{"formula": "Cd4Zn4S7Se", "sg": "P3m1", "xc": "PET-OMat-S+D3(BJ) (machine-learned potential)", "remark": "without LO-TO splitting", "highest-frequency Γ mode without LO–TO splitting [cm-1]": 336}